Si$_{16}$C$_{15}$O in Pm, monoclinic by r2SCANh -> calculated band gap 0.83 eV
Ti2VN3 in Pnma by r²SCAN -> volume 9.4 Å³ per atom
Ta$_3$O$_6$N in Cc, monoclinic by r2SCAN+rVV10 -> magnetic moment 0.00 μB per atom
Al$_{15}$Ti$_8$NbO$_{40}$ in Pm, monoclinic, NSP calculation by HSE -> volume 10.3 Å³ per atom
Ti$_5$Ru$_6$Sb$_3$ in R3m, rhombohedral by r²SCAN -> formation energy -0.68 eV per atom
LiHg2 in P6/mmm by r²SCAN -> volume 21.4 Å³ per atom
KBaRh$_3$PtBi$_4$ in P$\bar{1}$, triclinic by r2SCAN+rVV10 -> magnetic moment 0.00 μB per atom
Sr4Bi2Te in I-42d by r2SCAN+rVV10 -> bulk modulus 33 GPa
Be$_3$ScN$_3$ in R$\bar{3}$, rhombohedral by r²SCAN -> calculated band gap 2.34 eV
beta-brass (CuZn) in Pm-3m, (211) surface by r²SCAN -> work function 4.46 eV
La$_2$CoOsAl$_4$ in P2$_1$/m, monoclinic by r²SCAN -> bulk modulus 79 GPa
Li$_2$CdSiO$_4$ in I$\bar{4}$2m, tetragonal by r²SCAN -> density 4.23 g/cm³, energy above competing phases 13 meV/atom, cohesive energy 4.91 eV/atom
TaWSe$_4$ in P3m1, trigonal by r2SCAN+D4 -> formation energy -0.74 eV per atom
CoPt$_3$Al$_4$ (211) surface in Im$\bar{3}$m, cubic by r²SCAN -> work function 4.82 eV
Ir$_3$PtSb$_4$ in P6$_3$/mmc, hexagonal by r²SCAN -> bulk modulus 167 GPa
AcSBr (11$\bar{1}$) surface in P2$_1$/c, monoclinic by r2SCAN+rVV10 -> surface energy 0.50 J/m²
Li$_2$TbYTe$_4$ in C2/m, monoclinic by r2SCAN+rVV10 -> formation energy -1.48 eV per atom
GdAl23Ge6O48 in Pm by r²SCAN -> volume 10.0 Å³ per atom
MgPt$_3$ in R$\bar{3}$m, rhombohedral by r2SCAN+rVV10 -> calculated band gap 0.00 eV
KYTh$_2$O$_6$ in P$\bar{3}$m1, trigonal by r²SCAN -> bulk modulus 101 GPa
MnIr2 in Cm by r²SCAN -> spin polarisation of the current, negative for the minority spin 0.00 %, lowest plasma frequency of any direction 2.06 eV, highest plasma frequency of any direction 4.57 eV, resistivity times mean free path 14.6 10⁻¹⁶ Ω m², resistivity times mean free path, along the best axis 9.8 10⁻¹⁶ Ω m², resistivity times mean free path, along the worst axis 29.8 10⁻¹⁶ Ω m²
Na26Li2Mg24RhBi25 in P2 by r2SCAN+rVV10 (remark: the magnetic order is undecided) -> magnetic moment 0.01 μB per atom
Gd$_2$W$_4$O$_{15}$ in P2$_1$/c, monoclinic, U: 5, valence: 3 by r2SCAN+U, with Gd³⁺ and U = 5 eV -> position of the highest filled 4f level by r2SCAN+U -4.2 eV, position of the lowest empty 4f level by r2SCAN+U 7.3 eV
Sn$_3$WSe$_5$ in Pc, monoclinic by HSE06+D3 -> calculated band gap 1.01 eV
TaCrMnSi$_6$ in I4mm, tetragonal by r²SCAN -> bulk modulus 188 GPa
Mg$_{15}$TeSe$_2$S$_{12}$ in Imm2, orthorhombic by r²SCAN -> density 3.09 g/cm³, energy above competing phases 33 meV/atom, cohesive energy 3.86 eV/atom
CsLa$_2$Ti$_6$Bi$_{10}$ in Fmmm, orthorhombic by r2SCAN+rVV10 -> density 8.76 g/cm³, energy above competing phases 5 meV/atom, cohesive energy 3.94 eV/atom, states at Fermi level 0.66 per eV per atom
AgHfTi$_2$Se$_6$ in P$\bar{3}$1m, trigonal by r²SCAN -> magnetic moment 0.00 μB per atom
ZnGa$_2$P$_4$H$_4$ in I$\bar{4}$, tetragonal by a search for surface states (r2SCAN) (remark: may differ on a face or cut of like energy; a learned potential puts a cut that couldn't be used 0.05 J/m² lower) -> calculated part of the gap that surface states fill 0.24 eV, calculated reach of filled surface states into the gap 0.24 eV, calculated reach of empty surface states into the gap 0.00 eV
Ag$_3$OsO$_6$ in R$\bar{3}$, rhombohedral by r²SCAN -> magnetic moment 0.10 μB per atom
Ca4(CN2)N2 in Pnma by HSE -> calculated least direct gap 2.88 eV, density 2.68 g/cm³, energy above competing phases -9 meV/atom
Al$_6$HfTcSi$_{16}$O$_{42}$(O$_2$)$_3$ in P1, triclinic by r2SCAN+rVV10 -> formation energy -2.88 eV per atom